{"formula": "Zn2K2Si8O19", "sg": "C2, monoclinic", "case": "(20-1) slab, O-terminated, with Zn and O beneath, from the bulk band edges", "xc": "r2SCAN", "E_vac − E_VBM [eV]": 7.91}